rutile-type IrO2(100)/monoclinic Pt3Si(10-1) junction / r2SCAN+rVV10 / work of separation: 2.56 J/m² / shortest distance across: 1.69 Å / contact potential: 1.03 eV
anti-K2NiF4-type Ca4P2O(001) covered by rhombohedral Sb2Te3(0001) / r2SCAN+rVV10 with HSE06 band edges / valence offset (film less substrate): 0.211 eV / conduction offset (film less substrate): -1.61 eV
In2Se3-oct on PbFI / r2SCAN+rVV10 / binding energy: 10.9 meV/Å² / spacing: 3.62 Å / interface dipole: 0.154 eV
monoclinic Gd3BiO3(100)/tetragonal InGaAs2(100) [zincblende (110)] junction / r2SCAN+rVV10 / work of separation: 1.21 J/m² / shortest distance across: 2.25 Å / interface dipole: -1.14 eV
CdCl2 on ZrNBr / r2SCAN+rVV10 with HSE06 band edges (remark: this method failed a lab check: barrier for holes) / hole barrier from the lower sheet into the upper: 1.94 eV
tetragonal BaCu2O2(001)/cubic InP(110) junction, coincidence cell 2 / r2SCAN+rVV10 / work of separation: 1.00 J/m² / shortest distance across: 2.06 Å / interface dipole: -1.36 eV
C54 RuAl2(101) covered by orthorhombic FeP2(010) / r2SCAN+rVV10 with HSE06 band edges / valence offset (film less substrate): -1.44 eV / conduction offset (film less substrate): -0.417 eV
single-layer SnS2 in contact with HfTe2 / r2SCAN+rVV10 / unrelaxed work of separation: 0.220 J/m² / spacing: 3.54 Å / work function of the contact: 4.89 eV / change of vacuum level on adding the sheet: 0.315 eV
Fm-3m Au(111) on Fm-3m MnSe(100) / r2SCAN+rVV10 / shortest distance across: 2.77 Å / interface dipole: 0.910 eV
HfC/CdS(000-1) Schottky contact / r2SCAN with HSE06 band edges (remark: this method failed a lab check: a barrier's change between two contacts on one III–V crystal; this method failed a lab check: a barrier's change between two nitrides or other such compounds on Si or Ge) / electron barrier: 0.205 eV / hole barrier: 1.96 eV
Im-3m Nb(110) on Pbam PbZrO3(100) / r2SCAN+rVV10 / shortest distance across: 2.09 Å / interface dipole: 1.04 eV
Sb3Ti gate on HfSiO4 / r2SCAN with HSE06 band edges (remark: a learned potential made the glass; doubtful) / hole barrier: 4.17 eV
C2/c SrAl4O7(110) on P63/mmc MoSe2(0001) / r2SCAN+rVV10 / work of separation: 0.389 J/m² / shortest distance across: 2.73 Å / interface dipole: 0.157 eV
Fm-3m TbAs(100) on F-43m GaAs(110) / r2SCAN+rVV10 with HSE06 band edges (remark: this method failed a lab check: a barrier's change between two metals on one substrate; 4f levels left out) / electron barrier: 0.739 eV / hole barrier: 0.567 eV
Pnma SrY2O4(100) on P63/mmc MoTe2(0001) / r2SCAN+rVV10 with HSE06 band edges / valence offset (film less substrate): -0.464 eV / conduction offset (film less substrate): 3.63 eV
cubic Si(110) covered by orthorhombic LaFeO3(001), coincidence cell 2 / r2SCAN+rVV10 with HSE06 band edges / valence offset (film less substrate): -2.49 eV / conduction offset (film less substrate): 0.0556 eV
cubic GaAs(111)B/orthorhombic Ag2BaSnS4(010) junction / r2SCAN+rVV10 / work of separation: 0.501 J/m² / shortest distance across: 2.21 Å / interface dipole: -0.360 eV
monoclinic NdS2(100)/cubic CaS(100) junction / r2SCAN+rVV10 / work of separation: 1.20 J/m² / shortest distance across: 2.70 Å / interface dipole: 1.43 eV
bcc Cs(110)/rhombohedral KLaO2(10-14) junction / r2SCAN+rVV10 / shortest distance across: 3.07 Å / interface dipole: 0.830 eV
AlAs1−xSbx (x = 0.25)/AlAs heterojunction on In0.6875Ga0.3125P(110) / HSE06 + spin-orbit coupling / electron barrier from the first layer into the second: 0.0206 eV / hole barrier from the first layer into the second: 0.382 eV / computed first layer's gap: 1.53 eV / computed second layer's gap: 1.93 eV
Pm-3m FeCo(110) on Pm-3n W(110) / r2SCAN+rVV10 / work of separation: 4.80 J/m² / shortest distance across: 2.36 Å / contact potential: 0.201 eV
β-(AlxGa1−x)2O3 (x = 0.25)/β-Al0.75In0.5Ga0.75O3 heterojunction on β-Ga2O3(−201) / a dielectric-dependent hybrid + spin-orbit coupling / electron barrier from the first layer into the second: -0.129 eV / computed first layer's gap: 5.41 eV / computed second layer's gap: 4.97 eV
NaCl-type InTe(111)/orthorhombic GeSe(100) junction / r2SCAN+rVV10 / shortest distance across: 2.95 Å / interface dipole: -0.237 eV
GaS on WSe2 / r2SCAN+rVV10 with HSE06 band edges (remark: this method failed a lab check: barrier for holes) / hole barrier from the lower sheet into the upper: 1.58 eV
tetragonal Zr2Ni(110) contact to tetragonal Sr2ZnN2(001), coincidence cell 3 / r2SCAN+rVV10 with HSE06 band edges (remark: this method failed a lab check: a barrier's change between two metals on one substrate) / electron barrier: 0.221 eV / hole barrier: 1.40 eV
cubic YSe(100) contact to rhombohedral MgCN2(01-12) / r2SCAN+rVV10 with HSE06 band edges (remark: this method failed a lab check: a barrier's change between two metals on one substrate) / electron barrier: 1.24 eV / hole barrier: 3.79 eV
kesterite-type Cu2ZnSnS4(001) covered by rhombohedral NaInSe2(01-12) / r2SCAN+rVV10 with HSE06 band edges / valence offset (film less substrate): -1.29 eV / conduction offset (film less substrate): -0.842 eV
bilayer TiTeSe4 / r2SCAN+rVV10 (remark: this method failed a lab check: work of separation) / work of separation: 0.292 J/m²
tetragonal CuAlS2(110)/cubic HfO2(110) junction / r2SCAN+rVV10 / work of separation: 1.84 J/m² / shortest distance across: 1.81 Å / interface dipole: 3.00 eV
trigonal CaZn2As2(10-11) covered by hexagonal Na3As(10-11) / r2SCAN+rVV10 with HSE06 band edges / valence offset (film less substrate): -0.557 eV / conduction offset (film less substrate): -1.05 eV
cubic MnSe(100) covered by cubic SrTiO3(100) / r2SCAN+rVV10 with HSE06 band edges / valence offset (film less substrate): -2.92 eV / conduction offset (film less substrate): -1.78 eV
orthorhombic MoP2(010)/cubic MgSe2(100) junction / r2SCAN+rVV10 (remark: this method failed a lab check: work of separation) / work of separation: 0.415 J/m²